DFT results

crystal  case  theory  remark  shift of the vacuum level from the unmodified surface (against the potential deep in the slab) [eV]
initially bare a-HfO2 with 10.0 HCl adsorbed per nm²  surface unit cell of 1.20 nm²  RPBE//r2SCAN+rVV10  a rebuilt layer, which a real surface needn't reach; one patch of a glass that a learned potential made  0.96